## tetragonal LaRuNiP2 (I-4m2, No. 119)
HSE results
density of states within about 0.2 eV of the Fermi level: 0.476 states/eV per atom
shear modulus (Hill average): 53.56 GPa
Young's modulus (Hill average): 141.6 GPa
elastic constant C11: 234.2 GPa
elastic constant C12: 125.5 GPa
elastic constant C13: 86.90 GPa